r2SCAN+rVV10 predicts that H2 adsorbed on amorphous SiO2 with 4.1 OH per nm², carrying the product of O-H* + WF6 → O-WF5* + HF (1.45 nm² cell) (remark: not checked against measurements; one patch of a glass that a learned potential made; the reference surface relaxed to a lower form; the slab has a lower form) has a molecular adsorption energy, E(surface + molecule) − E(surface) − E(molecule) of -0.05 eV.